Task: estimate the rev-vdW-DF2//r²SCAN+rVV10 result for the reaction La* + 3 Cl* + 3 Hdmae(g) → La vacancy + La(dmae)3(g) + 3 HCl(g) (dmae = 2-dimethylaminoethoxide) at a top La atom (originally bonded to 8 Cl) on LaCl3(10-10) (1.96 nm² cell) (remark: r2SCAN+rVV10 missed its lab check on which materials etch).
Answer: energy change of the overall reaction per etched atom 4.78 eV

Q: What does RPBE//r²SCAN+rVV10 give for the reaction Hf* + 4 F* + CO(g) → Hf vacancy + HfF4(CO)(g) at a top Hf atom (originally bonded to 6 F; already out on the surface, 6.3 Å from its lattice site) on fluorinated (-111) surface of monoclinic HfO2 with 18.3 F atoms per nm² (in a rebuilt form of the surface, 1.31 nm² cell) (remark: not checked against measurements; the surface has many rebuilt forms, and lower ones may exist; the surface is metastable, as it has a lower form)?
A: The energy change of the overall reaction per etched atom is 0.79 eV.

Task: estimate the rev-vdW-DF2//r²SCAN+rVV10 result for the reaction Pb* + 2 F* + 2 Zn(C2H5)2(g) → Pb vacancy + Pb(C2H5)2(g) + 2 ZnF(C2H5)(g) at a top Pb atom (originally bonded to 7 F) on beta-PbF2 (111) (1.35 nm² cell) (remark: r2SCAN+rVV10 missed its lab check on which materials etch; may include a rearrangement of the surface; the vacancy's form may be peculiar to r2SCAN+rVV10).
Answer: energy change of the overall reaction per etched atom 3.92 eV

Task: estimate the rev-vdW-DF2//r²SCAN+rVV10 result for the etch reaction CaF2(s) + HNMe2(g) → CaF(NMe2)(g) + HF(g) of periodic bulk crystal of CaF2 (space group Fm-3m) (remark: only r2SCAN+rVV10 has a lab check's verdict).
Answer: energy change of the overall reaction per etched atom 5.74 eV

Q: What does RPBE//r²SCAN+rVV10 give for the reaction Zr* + 4 F* + H2O(g) → Zr vacancy + ZrF3(OH)(g) + HF(g) at a top Zr atom (originally bonded to 6 F) on beta-ZrF4 (100) (1.54 nm² cell) (remark: r2SCAN+rVV10 missed its lab check on which materials etch)?
A: The energy change of the overall reaction per etched atom is 1.21 eV.

Q: What does HSE06-D3(BJ)//r²SCAN+rVV10 give for the reaction Sn* + 4 F* + 4 SiH4(g) → Sn vacancy + SnH4(g) + 4 SiH3F(g) at a top Sn atom (originally bonded to 6 F) on SnF4(001) (1.65 nm² cell) (remark: r2SCAN+rVV10 missed its lab check on which materials etch)?
A: The energy change of the overall reaction per etched atom is 0.85 eV.

Q: What does HSE06-D3(BJ)//r²SCAN+rVV10 give for the reaction Y* + 3 F* + Hacac(g) → YF2(acac)(g) + HF(g) at the added Y atom (originally bonded to 6 F) on YF3(010) with one added YF3 unit (1.66 nm² cell) (remark: r2SCAN+rVV10 missed its lab check on which materials etch)?
A: The energy change of the overall reaction per etched atom is 2.47 eV.

Q: What does HSE06-D3(BJ)//r²SCAN+rVV10 give for the reaction Y* + 3 F* + TMEDA(g) → Y vacancy + YF3(TMEDA)(g) (TMEDA = tetramethylethylenediamine) at a top Y atom (originally bonded to 3 O and 3 F) on surface-fluorinated bixbyite Y2O3(111) (F coverage: 3.1 atoms/nm²) (1.94 nm² cell) (remark: not checked against measurements)?
A: The energy change of the overall reaction per etched atom is 6.33 eV.